non-crystalline 84SiO2–16GeO2 (mol%) by r2SCAN+rVV10 (remark: a learned potential made the glass) => mass density ρm 2.549 g cm⁻³, modulus of elasticity in tension 63.563 GPa, average coordination number of the cations 4.020, average nearest-neighbor bond length 1.643 angstrom, formation energy E_f -2.757 eV atom⁻¹
non-crystalline As19Ge6Se75 by r2SCAN+rVV10 (remark: a learned potential made the glass; this method failed its lab check; its conductivities tend to be low) => vibrational thermal conductivity at 600 K in the Allen–Feldman model 0.145 W/(m K)
non-crystalline Ta28.57O71.43, Zr on the Ta site (ZrTa) by HSE06 (remark: this method failed its lab check; a learned potential made the glass) => site-to-site standard deviation of the ε(0/-1) transition level relative to the valence band maximum 0.25 eV
amorphous P15Ge5Te45S35 by r2SCAN+rVV10 (remark: a learned potential made the glass; the alloy has partly unmixed) => vibrational specific heat (harmonic, T = 100 K) 0.209 kJ/(kg K), vibrational specific heat (harmonic, T = 150 K) 0.249 kJ/(kg K), vibrational specific heat (harmonic, T = 200 K) 0.273 kJ/(kg K), vibrational specific heat (harmonic, T = 250 K) 0.287 kJ/(kg K), vibrational specific heat (harmonic, T = 300 K) 0.297 kJ/(kg K), vibrational specific heat (harmonic, T = 400 K) 0.308 kJ/(kg K)
amorphous La66Zr34 oxide by r2SCAN+rVV10 (remark: a learned potential made the glass) => vibrational specific heat (harmonic, T = 100 K) 0.175 kJ/(kg K), vibrational specific heat (harmonic, T = 150 K) 0.252 kJ/(kg K), vibrational specific heat (harmonic, T = 200 K) 0.306 kJ/(kg K), vibrational specific heat (harmonic, T = 250 K) 0.342 kJ/(kg K), vibrational specific heat (harmonic, T = 300 K) 0.367 kJ/(kg K), vibrational specific heat (harmonic, T = 400 K) 0.397 kJ/(kg K)
non-crystalline Hf0.92Al0.08O1.261N0.466 by r2SCAN+rVV10 (remark: a learned potential made the glass) => vibrational specific heat (harmonic, T = 100 K) 0.113 kJ/(kg K), vibrational specific heat (harmonic, T = 150 K) 0.165 kJ/(kg K), vibrational specific heat (harmonic, T = 200 K) 0.208 kJ/(kg K), vibrational specific heat (harmonic, T = 250 K) 0.240 kJ/(kg K), vibrational specific heat (harmonic, T = 300 K) 0.264 kJ/(kg K), vibrational specific heat (harmonic, T = 400 K) 0.295 kJ/(kg K)
non-crystalline Al40O60, F interstitial (F_i), site mean, εF = ε_VBM, chemical potential taken from the total energy of the F2 molecule by HSE06 (remark: this method failed its lab check; a learned potential made the glass) => defect formation energy (q = 0) -0.82 eV, defect formation energy (q = -1) 0.08 eV
amorphous Ge21Se79 by r2SCAN+rVV10 (remark: a learned potential made the glass) => dens. 4.18 g cm⁻³